Calculated properties

- Ga4P3As (P-4m2), neutral Ga-on-P antisite (site 2 of 2), 32-atom cell, from the pure elements: optB88-vdW (remark: doubtful: it includes the strain energy of another functional's geometry) ΔEf 2.13 eV
- ZrTiN2 (R-3m), neutral Ti-on-Zr antisite, 28-atom cell, from the pure elements: PET-OMAD-S (machine-learned potential) ΔEf 0.10 eV
- Na4RuPtSb4 (P-1), neutral Sb vacancy, 30-atom cell, from the pure elements: BLYP (remark: doubtful: it includes the strain energy of another functional's geometry) ΔEf 0.75 eV
- monoclinic Ta2W2S5Se3 (Cm), neutral S_Se center (site 1 of 3), 24-atom cell, from the pure elements: optB88-vdW (remark: doubtful: it includes the strain energy of another functional's geometry) ΔEf -0.97 eV
- rhombohedral GaAl2InO6 (R3), neutral Ga_In center, 40-atom cell, from the pure elements: r2SCAN+D4 (remark: doubtful: it includes the strain energy of another functional's geometry) ΔEf -0.66 eV
- Sc5Al3N8 (C2/m), neutral Al vacancy (site 2 of 2), 32-atom cell, from the pure elements: PET-OMat-S (machine-learned potential) ΔEf 7.72 eV
- A15 V3Si (Pm-3n), neutral V-on-Si antisite, 32-atom cell, Si-rich: PBE ΔEf 2.21 eV
- trigonal GeSi5C6 (P3m1), neutral H_i center, 48-atom cell, from the pure elements: revTPSS (remark: doubtful: it includes the strain energy of another functional's geometry) ΔEf 2.63 eV
- monoclinic In2PAs (Pm), neutral In_P center (site 3 of 3), 24-atom cell, from the pure elements: PET-OMAD-S+D3(BJ) (machine-learned potential) ΔEf 2.29 eV
- wurtzite CdTe (P63mc), neutral H interstitial, 36-atom cell, Te-rich: PBE (remark: doubtful) ΔEf 1.63 eV
- Fe3AlH (Pm-3m), neutral Fe vacancy, 40-atom cell, from the pure elements: PBEsol ΔEf 1.15 eV
- GeC7 (P-43m), neutral H interstitial, 64-atom cell, Ge-rich: LDA (remark: doubtful: it includes the strain energy of another functional's geometry) ΔEf 1.79 eV
- cubic zinc monosulfide, neutral V_S center, 32-atom cell, S-rich: r2SCAN (remark: doubtful: it includes the strain energy of another functional's geometry) ΔEf 4.09 eV
- orthorhombic WMoSe4 (Pmmn), neutral W_Mo center, 24-atom cell, from the pure elements: rev-vdW-DF2 ΔEf 0.40 eV
- GeSi2N4 (Cc), neutral N-on-Ge antisite, 28-atom cell, from the pure elements: PBEsol (remark: doubtful: it includes the strain energy of another functional's geometry) ΔEf 6.22 eV
- NASICON-type PbTi4P6O24, neutral V_O center (site 2 of 4), 35-atom cell, from the pure elements: MACE-MPA-0 (machine-learned potential) ΔEf 4.56 eV